Relaxed structures from a DFT study of Bi on P's site at the In core of the 90° Shockley partial in InP (F-43m)

They can include metastable forms and reference structures, such as a clean host or a free molecule. Learned potentials proposed many of the starting structures, and made any amorphous part.

The defect in the dipole's cell (BiIn288P287), relaxed in r2SCAN:
576
Lattice="20.4103 -20.5032 0.021 22.9027 20.5032 -0.0398 0 0 16.707" pbc="T T T"
P 16.282 -14.11 0.013
In 18.694 -13.248 0.01
P 11.417 -10.687 0.021
P 18.674 -10.685 0.009
In 13.845 -9.832 0.009
In 21.085 -9.826 0.006
In 28.271 -9.804 0.004
P 21.137 -7.265 0.004
P 28.298 -7.258 0.003
In 8.978 -6.362 0.006
In 16.334 -6.42 0.005
In 23.544 -6.392 0.001
In 30.7 -6.427 0.017
P 16.478 -3.859 0.003
P 30.768 -3.875 -0.004
P 37.693 -3.922 -0.003
In 18.924 -3.001 -0.001
P 19.319 -0.46 0.002
In 14.399 0.549 0.006
P 36.877 2.924 -0.006
P 22.048 2.986 -0.011
In 17.295 3.848 -0.006
In 39.286 3.832 -0.024
In 24.475 3.864 -0.017
P 31.878 6.35 0.031
P 17.399 6.398 0.004
P 24.59 6.419 -0.01
In 34.305 7.228 -0.008
In 12.66 7.264 -0.013
In 19.799 7.258 -0.007
In 27.018 7.263 -0.006
P 12.652 9.798 -0.008
P 19.828 9.812 0
P 27.057 9.827 -0.012
In 15.048 10.638 0.03
In 22.227 10.678 -0.013
In 29.48 10.683 0.001
P 22.183 13.236 -0.019
P 29.463 13.255 -0.021
In 17.394 14.038 -0.007
In 24.586 14.09 -0.026
In 19.639 17.494 -0.032
In 31.872 3.766 0.093
P 15.01 13.179 0.078
In 33.163 -3.058 0.246
P 33.913 -0.623 0.851
P 35.997 -0.601 1.795
P 30.027 -0.492 1.989
P 7.091 -0.417 2.03
P 15.677 -0.431 2.021
In 4.676 0.433 2.028
In 25.373 0.446 1.987
In 40.867 0.432 2.048
In 23.235 17.507 2.042
P 22.874 20.056 2.036
P 17.626 -17.522 2.094
In 20.028 -16.655 2.093
P 19.913 -14.1 2.094
P 27.075 -14.029 2.08
In 15.027 -13.294 2.102
In 22.312 -13.238 2.093
P 15.04 -10.712 2.101
P 22.285 -10.683 2.09
P 29.45 -10.661 2.088
In 31.862 -9.88 2.09
In 10.211 -9.793 2.112
In 17.461 -9.841 2.1
In 24.678 -9.807 2.091
P 17.52 -7.271 2.105
P 24.719 -7.256 2.086
P 31.852 -7.35 2.087
P 10.234 -7.202 2.098
In 12.69 -6.39 2.089
In 19.945 -6.413 2.095
In 27.119 -6.408 2.085
P 20.097 -3.851 2.097
P 27.223 -3.855 2.072
P 5.234 -3.834 2.09
P 12.781 -3.821 2.056
In 36.526 -3.101 2.101
In 15.261 -2.976 2.073
In 22.521 -2.969 2.077
In 29.623 -3.029 2.08
In 7.652 -2.935 2.08
P 22.924 -0.429 2.056
In 18.128 0.422 2.06
P 4.381 2.987 2.059
P 18.45 2.969 2.078
P 25.694 2.992 2.056
P 11.384 3.127 2.127
In 35.549 3.694 2.088
In 20.863 3.845 2.073
In 28.159 3.815 2.062
In 6.726 3.938 2.062
In 13.778 3.913 2.11
P 35.506 6.299 2.069
P 20.983 6.401 2.081
P 28.235 6.386 2.074
P 13.828 6.451 2.094
In 30.673 7.225 2.123
In 9.059 7.307 2.057
In 16.234 7.26 2.096
In 23.391 7.272 2.078
P 16.243 9.802 2.112
P 23.431 9.831 2.077
P 30.7 9.811 2.09
In 18.635 10.663 2.088
In 25.844 10.686 2.075
P 18.589 13.213 2.088
P 25.815 13.248 2.064
In 20.976 14.084 2.071
In 28.23 14.108 2.066
P 20.851 16.637 2.053
In 34.234 -6.518 2.21
P 33.033 2.872 2.231
P 34.175 -3.99 2.363
In 32.354 0.393 2.605
In 10.813 0.697 2.714
In 28.827 0.424 4.032
In 37.145 0.41 3.985
In 8.327 0.624 4.014
P 30.649 -4.06 4.15
P 3.578 -0.445 4.148
P 26.432 -0.433 4.125
P 39.627 -0.446 4.085
In 1.159 0.43 4.149
In 21.727 0.438 4.144
In 39.289 3.822 4.138
In 24.486 3.853 4.145
P 24.46 16.648 4.133
In 19.66 17.523 4.137
P 21.231 -17.524 4.178
In 23.618 -16.653 4.177
P 16.281 -14.119 4.183
P 23.506 -14.101 4.181
In 18.694 -13.256 4.18
In 25.886 -13.219 4.182
P 11.42 -10.7 4.193
P 18.68 -10.695 4.181
P 25.851 -10.675 4.18
In 13.842 -9.823 4.191
In 21.089 -9.832 4.179
In 28.248 -9.848 4.177
P 21.142 -7.274 4.176
P 28.251 -7.313 4.174
P 13.883 -7.243 4.197
In 30.667 -6.576 4.179
In 16.318 -6.385 4.189
In 23.544 -6.395 4.172
In 9.03 -6.274 4.182
P 37.718 -3.897 4.196
P 16.436 -3.81 4.195
P 23.685 -3.842 4.164
P 9.056 -3.654 4.164
In 3.959 -2.992 4.168
In 11.619 -2.99 4.188
In 18.901 -2.975 4.177
In 26.091 -2.977 4.157
P 19.271 -0.429 4.178
In 14.772 0.447 4.208
P 29.349 2.946 4.173
P 14.926 2.998 4.179
P 22.056 2.985 4.153
P 36.86 2.957 4.16
P 7.858 3.141 4.171
In 17.326 3.851 4.181
In 10.212 4.057 4.159
P 31.874 6.34 4.233
P 17.405 6.401 4.185
P 24.603 6.416 4.158
P 10.241 6.568 4.186
In 34.306 7.213 4.162
In 12.659 7.317 4.174
In 19.806 7.259 4.172
In 27.028 7.273 4.158
P 12.647 9.847 4.176
P 19.83 9.811 4.173
P 27.076 9.844 4.159
In 15.059 10.631 4.207
In 22.228 10.681 4.166
In 29.499 10.718 4.17
P 22.184 13.237 4.16
P 29.508 13.304 4.152
In 17.401 14.057 4.181
In 24.586 14.092 4.15
P 12.404 -0.513 4.277
In 31.854 3.756 4.317
P 15.033 13.163 4.252
In 32.946 -3.118 4.445
P 32.268 -0.638 5.075
P 30.194 -0.626 5.928
P 36.156 -0.492 6.137
P 7.225 -0.373 6.134
In 29.595 -3.112 6.223
In 7.652 -2.922 6.232
P 22.908 -0.428 6.229
In 4.774 0.441 6.205
In 40.863 0.424 6.161
In 25.327 0.462 6.231
P 4.384 2.985 6.249
P 25.673 3.005 6.243
P 11.412 3.111 6.238
In 28.123 3.85 6.234
In 23.407 7.274 6.247
In 25.853 10.688 6.247
P 25.82 13.253 6.237
In 20.983 14.095 6.248
In 28.234 14.115 6.234
P 20.858 16.65 6.229
In 23.246 17.517 6.223
P 22.898 20.065 6.193
P 17.613 -17.528 6.267
In 20.02 -16.666 6.266
P 19.905 -14.109 6.27
P 27.073 -14.027 6.286
In 15.073 -13.256 6.276
In 22.304 -13.246 6.268
P 15.063 -10.689 6.273
P 22.279 -10.689 6.269
P 29.445 -10.63 6.282
In 31.86 -9.853 6.291
In 10.216 -9.794 6.279
In 17.481 -9.829 6.268
In 24.67 -9.81 6.264
P 17.537 -7.266 6.261
P 24.71 -7.261 6.263
P 31.852 -7.32 6.293
P 10.231 -7.201 6.274
In 12.681 -6.368 6.298
In 19.958 -6.409 6.262
In 27.111 -6.427 6.262
P 20.106 -3.851 6.251
P 27.196 -3.879 6.256
P 5.237 -3.822 6.253
P 12.766 -3.781 6.335
In 22.527 -2.969 6.252
In 36.52 -3.033 6.268
In 15.263 -2.929 6.309
In 18.15 0.432 6.315
In 11.503 0.599 6.321
P 18.489 2.979 6.265
In 20.896 3.85 6.25
In 35.638 3.827 6.277
In 6.724 3.936 6.275
In 13.832 3.923 6.273
P 21 6.408 6.257
P 28.225 6.412 6.254
P 35.555 6.391 6.255
P 13.834 6.458 6.255
In 9.041 7.343 6.277
In 16.242 7.268 6.277
In 30.662 7.251 6.297
P 16.247 9.809 6.295
P 23.44 9.834 6.251
P 30.698 9.829 6.264
In 18.643 10.661 6.263
P 18.602 13.208 6.261
In 34.247 -6.51 6.356
P 15.698 -0.386 6.413
P 33.216 2.927 6.411
P 34.199 -3.975 6.456
In 33.845 0.442 6.79
P 26.612 -0.422 8.248
In 29.115 0.433 8.159
In 37.369 0.392 8.185
P 16.495 -3.858 8.348
P 30.783 -3.856 8.349
P 37.704 -3.922 8.348
P 23.692 -3.83 8.342
In 11.296 -3.015 8.326
In 18.94 -2.997 8.35
In 26.099 -2.946 8.335
P 10.488 -0.535 8.289
P 19.379 -0.463 8.342
P 39.769 -0.454 8.286
P 3.644 -0.426 8.331
In 1.189 0.426 8.32
In 21.777 0.445 8.326
In 8.136 0.487 8.349
P 36.883 2.927 8.348
P 7.923 3.041 8.335
P 22.069 2.993 8.342
P 29.383 2.976 8.3
In 39.296 3.83 8.328
In 24.49 3.868 8.336
P 24.596 6.423 8.343
P 10.251 6.481 8.336
In 34.303 7.232 8.345
In 12.656 7.285 8.348
In 19.839 7.293 8.348
In 27.021 7.263 8.347
P 12.652 9.817 8.345
P 27.053 9.826 8.342
In 22.246 10.699 8.341
P 29.44 13.241 8.334
P 22.199 13.255 8.336
In 17.401 14.039 8.345
In 24.603 14.108 8.329
P 24.484 16.666 8.313
In 19.652 17.496 8.321
P 21.226 -17.529 8.353
In 23.607 -16.653 8.355
P 16.287 -14.114 8.367
P 23.506 -14.094 8.356
In 18.699 -13.251 8.362
In 25.873 -13.172 8.356
P 11.417 -10.683 8.375
P 18.68 -10.688 8.359
P 25.867 -10.629 8.356
In 13.848 -9.84 8.364
In 21.089 -9.826 8.357
In 28.264 -9.774 8.36
P 13.91 -7.269 8.355
P 21.142 -7.265 8.354
P 28.3 -7.232 8.358
In 8.95 -6.397 8.363
In 16.343 -6.416 8.354
In 23.547 -6.388 8.352
In 30.707 -6.413 8.37
P 8.855 -3.834 8.352
In 3.989 -2.976 8.352
P 15.004 3.12 8.358
In 31.869 3.767 8.446
In 10.284 3.947 8.362
In 17.388 3.912 8.355
P 31.878 6.352 8.383
P 17.444 6.451 8.361
P 19.848 9.841 8.354
In 15.051 10.646 8.384
In 29.473 10.674 8.355
P 15.014 13.187 8.431
In 14.53 0.609 8.508
In 33.187 -3.066 8.608
P 33.933 -0.613 9.219
In 12.06 0.6 9.914
P 36.006 -0.62 10.111
P 12.778 -3.763 10.332
P 30.026 -0.486 10.334
In 25.383 0.45 10.339
P 17.634 -17.521 10.448
In 20.037 -16.657 10.446
P 19.914 -14.102 10.447
P 27.07 -14.03 10.426
In 22.312 -13.239 10.446
P 22.285 -10.682 10.444
P 29.443 -10.638 10.438
In 31.859 -9.871 10.445
In 17.466 -9.846 10.449
In 24.676 -9.8 10.447
P 17.529 -7.278 10.45
P 31.85 -7.342 10.441
P 24.718 -7.249 10.441
In 19.951 -6.414 10.445
In 27.118 -6.398 10.444
In 12.685 -6.348 10.406
P 20.107 -3.854 10.447
P 27.222 -3.846 10.425
In 22.528 -2.965 10.43
In 29.623 -3.023 10.432
In 15.296 -2.944 10.412
P 15.89 -0.44 10.417
P 22.941 -0.426 10.41
In 18.273 0.428 10.436
In 40.887 0.436 10.39
P 4.378 2.982 10.421
P 11.43 3.05 10.421
P 18.503 2.983 10.44
P 25.699 2.996 10.415
In 35.541 3.697 10.434
In 28.162 3.82 10.417
In 6.717 3.934 10.394
In 20.901 3.859 10.436
In 13.794 3.963 10.422
P 35.505 6.3 10.42
P 21.004 6.414 10.437
P 28.238 6.39 10.429
P 13.843 6.49 10.446
In 9.041 7.336 10.399
In 16.252 7.279 10.449
In 23.408 7.282 10.435
P 23.439 9.841 10.433
P 30.704 9.816 10.443
In 18.645 10.675 10.444
In 25.852 10.695 10.431
P 18.596 13.223 10.443
P 25.82 13.258 10.423
In 20.984 14.093 10.426
In 28.235 14.118 10.428
P 20.859 16.647 10.411
In 23.246 17.514 10.4
P 22.905 20.064 10.368
In 15.028 -13.3 10.453
P 15.047 -10.721 10.451
In 10.216 -9.785 10.468
P 10.236 -7.193 10.451
P 5.237 -3.822 10.455
In 36.525 -3.125 10.451
In 7.655 -2.931 10.475
P 7.216 -0.385 10.54
In 4.769 0.438 10.459
In 30.675 7.23 10.476
P 16.252 9.819 10.466
In 34.234 -6.522 10.566
P 33.029 2.873 10.583
P 34.173 -3.992 10.731
In 32.35 0.394 10.97
P 12.396 -0.465 12.225
In 37.102 0.41 12.348
P 39.591 -0.445 12.403
In 28.826 0.423 12.384
P 21.23 -17.523 12.537
In 23.618 -16.653 12.538
P 16.278 -14.122 12.537
P 23.504 -14.101 12.536
In 18.692 -13.258 12.533
In 25.885 -13.218 12.53
P 11.421 -10.699 12.546
P 18.678 -10.696 12.535
P 25.85 -10.674 12.532
In 13.841 -9.819 12.527
In 21.087 -9.832 12.532
In 28.247 -9.849 12.538
P 21.14 -7.274 12.532
P 28.249 -7.313 12.531
P 13.884 -7.239 12.507
In 30.664 -6.578 12.537
In 16.323 -6.396 12.529
In 23.542 -6.394 12.528
In 9.038 -6.261 12.541
P 30.64 -4.061 12.503
P 16.451 -3.829 12.529
P 23.683 -3.84 12.52
P 9.078 -3.643 12.534
In 3.959 -2.992 12.537
In 18.912 -2.98 12.527
In 26.089 -2.973 12.513
In 11.647 -2.929 12.476
P 3.571 -0.446 12.518
P 26.43 -0.43 12.484
In 1.151 0.43 12.504
In 14.772 0.409 12.521
In 21.78 0.439 12.519
P 29.35 2.945 12.529
P 14.923 2.979 12.489
P 22.069 2.989 12.524
P 36.853 2.957 12.505
P 7.859 3.141 12.491
In 17.314 3.842 12.517
In 39.286 3.82 12.487
In 24.495 3.857 12.507
In 10.228 4.029 12.473
P 17.409 6.396 12.534
P 24.608 6.419 12.517
P 10.245 6.548 12.483
In 34.306 7.213 12.515
In 12.655 7.322 12.526
In 19.807 7.258 12.523
In 27.033 7.276 12.514
P 19.831 9.811 12.528
P 27.08 9.847 12.515
P 12.645 9.851 12.529
In 22.228 10.681 12.521
In 29.503 10.722 12.524
P 22.184 13.237 12.516
P 29.516 13.309 12.509
In 17.4 14.055 12.537
In 24.586 14.093 12.509
P 24.46 16.649 12.495
In 19.648 17.523 12.488
P 37.71 -3.898 12.555
P 19.347 -0.444 12.564
In 8.311 0.621 12.643
P 31.873 6.344 12.586
In 15.058 10.63 12.561
P 15.032 13.161 12.608
In 31.852 3.76 12.669
In 32.933 -3.114 12.809
P 32.246 -0.636 13.439
In 10.83 0.715 13.805
P 30.174 -0.637 14.29
P 36.128 -0.493 14.502
In 40.809 0.422 14.5
P 11.39 3.116 14.526
P 22.839 20.059 14.52
P 17.601 -17.527 14.619
In 20.01 -16.664 14.619
P 19.9 -14.106 14.625
P 27.078 -14.025 14.63
In 15.069 -13.25 14.628
In 22.301 -13.245 14.622
P 15.056 -10.681 14.619
P 22.275 -10.688 14.624
P 29.452 -10.66 14.628
In 31.859 -9.861 14.647
In 10.216 -9.793 14.634
In 17.477 -9.829 14.621
In 24.669 -9.816 14.62
P 17.53 -7.266 14.615
P 24.705 -7.266 14.619
P 31.849 -7.329 14.648
P 10.24 -7.201 14.625
In 12.692 -6.378 14.611
In 19.952 -6.411 14.618
In 27.107 -6.437 14.621
P 20.102 -3.853 14.612
P 27.186 -3.888 14.611
P 5.239 -3.837 14.614
P 12.781 -3.805 14.618
In 29.584 -3.125 14.58
In 15.263 -2.977 14.637
In 22.525 -2.972 14.611
In 36.505 -3.033 14.625
In 7.657 -2.937 14.607
P 7.079 -0.425 14.628
P 22.919 -0.432 14.617
In 4.673 0.435 14.633
In 18.14 0.422 14.643
In 25.336 0.46 14.6
P 4.386 2.989 14.61
P 18.453 2.969 14.617
P 25.675 3.004 14.605
In 20.869 3.842 14.607
In 28.125 3.849 14.591
In 35.632 3.821 14.631
In 6.731 3.942 14.599
In 13.784 3.9 14.555
P 13.831 6.441 14.596
P 20.987 6.399 14.612
P 28.226 6.411 14.61
P 35.554 6.387 14.606
In 9.064 7.305 14.605
In 16.233 7.258 14.621
In 23.397 7.266 14.603
P 16.244 9.8 14.648
P 23.434 9.826 14.606
P 30.699 9.829 14.618
In 18.637 10.655 14.616
In 25.848 10.681 14.602
P 18.595 13.202 14.617
P 25.816 13.244 14.593
In 20.975 14.091 14.601
In 28.231 14.104 14.591
P 20.842 16.646 14.581
In 23.228 17.513 14.577
In 34.242 -6.515 14.711
P 15.687 -0.435 14.714
In 30.662 7.252 14.653
P 34.189 -3.982 14.812
P 33.21 2.929 14.761
In 33.803 0.438 15.162
In 29.122 0.431 16.522
P 39.752 -0.456 16.643
P 26.622 -0.427 16.611
Bi 11.391 -0.189 16.637
In 37.347 0.382 16.562
P 21.216 -17.521 16.705
In 23.603 -16.645 16.707
P 23.506 -14.09 16.709
In 25.881 -13.182 16.708
P 25.869 -10.639 16.709
P 13.897 -7.259 16.704
P 8.941 -3.783 16.701
P 23.691 -3.834 16.7
In 3.967 -2.995 16.701
In 11.435 -3.043 16.694
In 26.099 -2.952 16.693
P 3.488 -0.462 16.682
In 1.078 0.427 16.668
In 21.736 0.438 16.692
In 8.219 0.541 16.673
P 29.386 2.973 16.655
P 7.906 3.072 16.685
P 14.868 3.055 16.693
In 10.28 3.917 16.674
P 10.258 6.458 16.687
P 24.463 16.646 16.662
